DFT results

Crystal & Case & Theory & Remark & Mean Br-Hf ICOHP (added Br bonded to 2 Hf) [eV] & Mean Br-Hf bond order ICOBI (added Br bonded to 2 Hf) \\
\hline
hydroxylated monoclinic HfO$_2$(-111) with terminal and bridging OH coverages of 2.3 and 2.3 per nm², in which 3.1 OH per nm² have been replaced by Br & 1.31 nm² cell & r2SCAN+rVV10 & from a provisional projection & -2.45 & 0.43 \\